Simulation summary

Ga3AlAs4 [P1], neutral As interstitial, 32-atom cell by PBE → net spin moment of the cell 0.911 μB, largest spin moment on one atom 0.127 μB
InGaScAlO₆ [Cm] by PBEsol (remark: doubtful: the cell and its end members may not have kept one structure) → energy of mixing from InGaAl2O6 and InGaSc2O6 in the Cm structure -38.40 meV/atom